Computed values

1. alpha-Ge, substitutional Cd atom (CdGe), charge -2: r²SCAN Cd off-site displacement Δr 0.00 Å